First-principles data

Compound & System & Theory & Remark & E$_{ads}$ of the molecule (negative = bound) [eV] \\
\hline
methylated amorphous SiO2 (a model of SiOCH), with 2.8 Si-CH3 and 1.4 OH per nm² & trimethoxy(phenyl)silane adsorbed, 1.45 nm² cell & rev-vdW-DF2//r2SCAN+rVV10 & not checked against measurements; one patch of a glass that a learned potential made; the slab may have a lower form & -1.05 \\
amorphous Si3N4 with 4.3 NH2 and 4.3 NH per nm² & bis(cyclopentadienyl)ruthenium adsorbed on a full inhibitor layer of acetylacetone (enol) (bound by Hacac + NH2* → C5H7O2* + NH3; 3.4 per nm²), 1.16 nm² cell & rev-vdW-DF2//r2SCAN+rVV10 & not checked against measurements; one patch of a glass that a learned potential made; the slab has a lower form & -0.55 \\
a-Al$_2$O$_3$ (7.2 OH/nm²) & Mo(CO)6 adsorbed on a full inhibitor layer of HCOOH (bound by HCOOH + OH* → CHO2* + H2O; 4.5 per nm²), less one molecule per cell,, supercell area of 1.11 nm² & optB88-vdW//r2SCAN+rVV10 & not checked against measurements; one patch of a glass that a learned potential made; the slab has a lower form & -0.81 \\
clean TiN(100) surface & MoOF4 adsorbed on a full inhibitor layer of aniline (bound by aniline → C6H6N* + ½ H2; 4.5 per nm²), less one molecule per cell,, supercell area of 1.78 nm² & rev-vdW-DF2//r2SCAN+rVV10 & not checked against measurements & -2.75 \\
bare W(110) surface & MoOF4 adsorbed on a full inhibitor layer of bis(dimethylamino)dimethylsilane (bound by SiMe2(NMe2)2 → SiC4H12N* + C2H6N*; 1.3 per nm²), less one molecule per cell,, supercell area of 1.48 nm² & rev-vdW-DF2//r2SCAN+rVV10 & not checked against measurements & -3.99 \\
bare Ru(0001) surface & tetrakis(dimethylamido)hafnium adsorbed on a full inhibitor layer of ethanethiol (bound by EtSH → C2H5S* + ½ H2; 6.3 per nm²), less one molecule per cell,, supercell area of 1.57 nm² & optB88-vdW//r2SCAN+rVV10 & not checked against measurements & -0.82 \\
bare Cu(111) & RuO4 adsorbed on a full inhibitor layer of hexafluoroacetylacetone (enol) (bound by Hhfac → C5HO2F6* + ½ H2; 2.7 per nm²), 1.48 nm² cell & r2SCAN+rVV10 & not checked against measurements; the inhibitors move aside, over an unknown barrier & -3.74 \\
bare Mo(110) & MoCl5 adsorbed on a full inhibitor layer of pentanenitrile (bound by BuCN → C5H8N* + ½ H2; 2.6 per nm²), less one molecule per cell,, 1.54 nm² cell & optB88-vdW//r2SCAN+rVV10 & not checked against measurements & -5.46 \\